crystal; case; method; remark; transition level above valence band of amorphous Si4O5N2 (0/-1) [eV]; transition level below conduction band of amorphous Si4O5N2 (0/-1) [eV]
interstitial H near the interface of Si4O5N2 on Si(001); 0.4 Å into the Si from interface 2, bonded to 1 Si at charge +1, bonded to 1 Si at charge -1; HSE; "one site in one model; this method missed its lab check"; 3.24; 2.76